Calculated properties

| Crystal | Space group | Theory | Lattice vibrational free energy at 50 K [meV/atom] | Lattice vibrational free energy at 100 K [meV/atom] | Lattice vibrational free energy at 200 K [meV/atom] | Lattice vibrational free energy at 298 K [meV/atom] | Lattice vibrational free energy at 600 K [meV/atom] | Lattice vibrational free energy at 1000 K [meV/atom] |
|---|---|---|---|---|---|---|---|---|
| trigonal Mg2Al2Te2Se3 | P-3m1, no. 164 | r2SCAN+rVV10 | 32 | 28 | 7 | -24 | -161 | -402 |